Simulation summary

zircon-type HfSiO4, B–P defect pair (B_Si–P_Si), charge +1, spin 1/2, about Cs symmetry, nucleus: Hf with 8 O at 2.09 to 2.36 Å, 2.36 Å from the atom with the most spin | PBEsol on HSE06 geometries | Voronoi spin population of the atom -0.009 electrons